| formula | system | functional | remark | result |
|---|---|---|---|---|
| reaction Mo(PhEt)2* → Mo(cyclo[C(CHCH3)CHCHCHCHCH])(PhEt)* + H* on Mo(110) precovered with 9.1 H per nm² | 1.75 nm² cell, PhEt: ethylbenzene | r2SCAN+rVV10//rev-vdW-DF2 | the same calculation in rev-vdW-DF2 missed its lab check on clean surfaces' barriers | E_a from the adsorbed reactant 0.25 eV; transition-state energy relative to that on the clean surface, both referenced to the gas phase 0.19 eV |
| reaction cymene* → cyclo[C(CH(CH3)2)CHCHC(CH2)CHCH]* + H* on Ru(0001) | cymene: p-cymene | optB88-vdW//rev-vdW-DF2 | the same calculation in rev-vdW-DF2 missed its lab check | E_a from the adsorbed reactant 0.30 eV; E_TS relative to the gas-phase reactant -2.22 eV |
| the reaction O2* → 2 O* on Rh(111) precovered with 11.9 O per nm² | 1.01 nm² cell | optB88-vdW//rev-vdW-DF2 | the same calculation in rev-vdW-DF2 missed its lab check on clean surfaces' barriers | E_a from the adsorbed reactant 0.37 eV; reverse E_a relative to isolated adsorbed products 1.82 eV; transition-state energy relative to that on the clean surface, both referenced to the gas phase 1.68 eV |
| the reaction N2H4* → 2 NH2* on Ir(211) | - | RPBE//rev-vdW-DF2 | - | E_a from the adsorbed reactant 0.14 eV; E_TS relative to the gas-phase reactant -1.09 eV |